1. MgH<sub>2</sub>CdO<sub>2</sub>Cl<sub>2</sub> [P3m1]: r2SCAN+D4 total (electronic + ionic) dielectric constant 7.3